First-principles data

Ga3AlAs4 (gallium aluminum arsenide) (space group Pmm2) by DFT (PBEsol) -> a 4.026 Å, b lattice parameter 8.053 Å, lattice constant c 5.677 Å